{"formula": "ordered Mg0.125Zn0.875Se", "sg": "F-43m, cubic", "case": "point defect Ta_Mg, chemically ordered alloy", "xc": "DD-RSH-CAM", "minimum Ta–Se interatomic distance in charge state 0 [Å]": 2.49, "magnitude of the Ta displacement from its lattice site for defect charge 0 [Å]": 0.38}